{"compound": "tetragonal Ga7As6Sb", "space_group": "No. 119", "system": "+1.6% biaxial strain parallel to (001)", "method": "GFN1-xTB (tight binding)", "strain-induced change in total energy [meV per atom]": 3.029, "average in-plane stress (σ_xx + σ_yy)/2 (tensile > 0) [GPa]": 1.185}